DFT results

Within RPBE//rev-vdW-DF2, the reaction CH2C(C)NC* → CH2CC* + CN* on Co/Si-terminated CoSi(100) is found to have an E_a from the adsorbed reactant of 0.91 eV. Al(CH3CH(CH3)O)I2 fragment on the aluminum-terminated Al3Ti(110) surface was studied in detailed balance with unit sticking on rev-vdW-DF2 (remark: this method missed its lab check on binding energies), where its log10 of the desorption rate constant in s⁻¹ at 200 °C equals -11.7, its log10 of the desorption rate constant in s⁻¹ at 300 °C equals -6.4 and its log10 of the desorption rate constant in s⁻¹ at 400 °C equals -2.8. One H2 molecule in Si40C44H60 model of a-SiC:H at 42 at% H (at one cell's bottleneck, in a ring of 11 Si and 11 C atoms, centred 1.59 Å from the nearest atom of the undisturbed glass, closest contact H to H 1.66 Å, at the transition state) was studied in r2SCAN+rVV10 (remark: the glass is a bond-switching model), where its total Bader charge of the molecule equals -0.03 e, its bond distance within the molecule equals 0.740 Å, its displacement of the most displaced atom of the amorphous host equals 0.45 Å and its distortion energy of the glass matrix equals 0.24 eV. Within r2SCAN+rVV10, the band of the scissor of SiH2 bonded to two Si (mixed with the scissor of SiH2 bonded to Si; one mode per cell) at the reacting site after the step Si2H6(g) → Si2H5* + H* (at the two atoms of one dimer (bare Si and bare Si)) on clean Si0.75Ge0.25(001)-2×1 (A_cell = 2.4 nm²) (remark: not checked against measurements; this method's intensities are noisy on Si and Ge, and weak ones by twofold or more; the product may have lower forms) is found to have an integrated IR absorption intensity per cell, polarised along the surface normal of 44 km/mol. Within PBE0-D3(BJ) on r2SCAN+rVV10 geometries, the reaction Al-O + H2 → Al-H + H-O of one molecule with one Al-O bond in Al2O3 in non-crystalline form (breaking one 1.72 Å bond, chosen for its low saddle-point energy, between an attacked Al with 4 O ligands and a leaving O linking 3 Al at 127° and 148° to the bond) (remark: the same calculation in r2SCAN+rVV10 missed its lab check on reaction energies; a learned potential made the glass; other bonds change too; the search is unsure in glasses with a metal; the attacked bond doesn't fully break; includes a lasting rearrangement of the glass) is found to have a reaction energy relative to the gas-phase molecule and the pristine glass (negative = exothermic) of 0.54 eV. A surface O atom (bonded to H and 2 Zn; 1.7 Å below the adsorbate-free surface's top heavy atom) beside reacted HCOOH (split into CHO2 (on Zn) and H (on O)) on fluorinated wurtzite ZnO(10-10), with 11.9 F per nm² (coverage 0.75 per nm²) was studied in r2SCAN on r2SCAN+rVV10 geometries (remark: the surface is metastable, as it has a lower form; other products may be lower), where its Bader charge on O in the ground state equals -1.28 e and its QTAIM charge of O in the presence of the core hole, including the hole's charge equals -0.84 e. A C atom (in CO; bonded to O, and to Ni of the surface) of reacted CO2 (split into O (on Al and Ni) and CO (on Ni)) on bare (110) face of NiAl (adsorbate coverage of 1.08 per nm²) was studied in RPBE ΔSCF on r2SCAN+rVV10 geometries (remark: its lab check passed, but had no case like this; other products may be lower), where its C 1s core-level binding energy (CLBE, Fermi-level reference, aligned to one measured peak) equals 286.00 eV. the aqueous cleavage of the Ge-Ge bond of Ge(GeH3)(OH)2-GeH3 (a cluster model of germanium) by water (helped by F⁻) (direct mechanism with no adduct intermediate, 3 additional explicit waters, etchant concentration 1 mol/L) was studied in LC-ωPBE-D3(BJ)/SMD//B3LYP-D4 (remark: this method missed its lab check), where its ΔG_RC relative to isolated reactants (T = 25 °C) equals 15.1 kJ mol⁻¹, its G_TS1 − ΣG(isolated reactants) at 25 °C (forming Ge–O and breaking Ge–Ge with H transfer) equals 131.2 kJ mol⁻¹, its Gibbs energy of the first intermediate relative to the separated reactants (with the bond broken and a new group on the center, 25 °C) equals 123.5 kJ/mol, its relative free energy of the bond-cleaved second intermediate bearing a new group on its center (25 °C, sum of isolated reactants set to zero) equals 131.7 kJ mol⁻¹, its ΔG(TS3, H transfer) vs. separated reactants at 25 °C equals 126.6 kJ mol⁻¹ and its Gibbs free energy of the product complex relative to the separated reactants at 25 °C equals 3.1 kJ mol⁻¹.